Crystal & Space group & Case & Functional & Remark & Isotropic component of the ⁹¹Zr hyperfine tensor [MHz] \\
\hline
monoclinic ZrO2 & P21/c & vacancy of O next to a vacancy of Zr, charge -3, spin 1/2, on the O site with 3 Zr at a mean 2.09 Å, about C1 symmetry, nucleus: Zr with 7 O at 2.06 to 2.28 Å, 3.39 Å from the atom with the most spin & HSE06 hybrid DFT & hardly checked against measurements for such a metal; much of the isotropic part may be the PAW potential's error; the isotropic part is numerically unsure by about 3 MHz; the orbital term is left out, and may be large; the isotropic part lacks core polarization & -10.2 \\
ordered Hf0.5Zr0.5O2 & Pc & fluorine-vacancy pair (F_O–v_O), polar orthorhombic phase, Hf and Zr in alternate (001) planes, charge 0, spin 1/2, on the O site with 2 Hf and 1 Zr at a mean 2.11 Å and the O site with 2 Hf and 2 Zr at a mean 2.19 Å, about C1 symmetry, nucleus: Zr with 6 O at 2.05 to 2.27 Å, 3.53 Å from the atom with the most spin & PBEsol on HSE06 geometries & hardly checked against measurements for such a metal; much of the isotropic part may be the PAW potential's error; the isotropic part is numerically unsure by about 3 MHz; the orbital term is left out, and may be large; the isotropic part lacks core polarization & -7.96 \\
ZrSiO4 & I41/amd & vacancy of Si, charge -3, spin 1/2, about Cs symmetry, nucleus: Zr with 8 O at 1.98 to 2.41 Å, 2.15 Å from the atom with the most spin & r2SCAN on HSE06 geometries & this charge is never the stable one; the isotropic part is numerically unsure by about 3 MHz; the isotropic part lacks core polarization; in a test radical the isotropic part was over 25% off the all-electron value & -3.89 \\
alpha-aluminum oxide & - & substitutional zirconium impurity at the aluminum site, charge 0, spin 1/2, about C1 symmetry, nucleus: Zr with 6 O at 1.99 to 2.19 Å, part of the defect and with the most spin & HSE06 hybrid DFT & hardly checked against measurements for such a metal; much of the isotropic part may be the PAW potential's error; the isotropic part is numerically unsure by about 3 MHz; the orbital term is left out, and may be large; the isotropic part lacks core polarization & 134 \\
α-quartz silicon dioxide & P3221 & substitutional zirconium impurity at the silicon site, charge -1, spin 1/2, about C2 symmetry, nucleus: Zr with 4 O at 2.00 to 2.02 Å, part of the defect and with the most spin & PBEsol on HSE06 geometries & hardly checked against measurements for such a metal; a lower, rearranged state exists; much of the isotropic part may be the PAW potential's error; the isotropic part is numerically unsure by about 3 MHz; the orbital term is left out, and may be large; the isotropic part lacks core polarization & -305 \\